| crystal | symmetry | case | functional | remark | result |
|---|---|---|---|---|---|
| orthorhombic Co3Al2NiPt4 | Amm2, no. 38 | - | DFT-LDA | - | electronic density of states near the Fermi level (within about 0.4 eV) 1.113 states/eV per atom; spin polarization near the Fermi level -50.05 %; highest spin magnetic moment among all atomic sites 1.609 μB |
| La3Sb | Pm-3m | neutral N interstitial, 32-atom cell | DFT (PBEsol) | - | electronic density of states near the Fermi level (within about 0.4 eV) 1.139 states/eV per atom |
| rhombohedral ordered Ge0.125Si0.875 | R-3m, no. 166 | As substituting for Ge, +0.8% (0001) biaxial strain ({111} of the parent cubic lattice), 1 out of 4 replaced | DFT (PBEsol) | - | electronic density of states near the Fermi level (within about 0.4 eV) 0.446 states/eV per atom |
| cubic AgY2Mg | Fm-3m, no. 225 | neutral interstitial Ag, calculated in a cell of 32 atoms | hybrid DFT (HSE06) | - | electronic density of states near the Fermi level (within about 0.4 eV) 0.680 states/eV per atom |
| triclinic Sn4GeSi7 | P1, no. 1 | - | r2SCAN+SOC | doubtful: the average over energy may be far from the value at the Fermi level itself, and can even change the other way | electronic density of states near the Fermi level (within about 0.4 eV) 0.064 states/eV per atom |
| trigonal BiNiTe | P3m1, no. 156 | In substituting for Bi, sublattice concentration 1/9 | DFT (r2SCAN) | - | electronic density of states near the Fermi level (within about 0.4 eV) 0.431 states/eV per atom |
| Mg5ZnIn2 | C2/m | Sn substituting for In, 1 in 8 | DFT (r2SCAN) | - | electronic density of states near the Fermi level (within about 0.4 eV) 0.356 states/eV per atom |
| Mg3Y3PdGa2 | P31m | neutral Y vacancy, 27-atom cell | rMS-RPBEl | - | electronic density of states near the Fermi level (within about 0.4 eV) 0.753 states/eV per atom |
| TiAl3-type InPd3 | - | Pt substituting for In, sublattice concentration 1/8 | HSE03 | - | electronic density of states near the Fermi level (within about 0.4 eV) 0.480 states/eV per atom |
| TiMoTe4 | P-3m1 | - | r2SCAN-L | - | electronic density of states near the Fermi level (within about 0.4 eV) 0.339 states/eV per atom |
| tetragonal NiPtTa4 | P4/mcc, no. 124 | - | hybrid DFT (HSE06) | - | electronic density of states near the Fermi level (within about 0.4 eV) 0.610 states/eV per atom |
| cubic Cu3SbSe4 | P-43m, no. 215 | neutral Sb vacancy defect, calculated in a cell of 32 atoms | DFT (r2SCAN) | - | electronic density of states near the Fermi level (within about 0.4 eV) 0.593 states/eV per atom |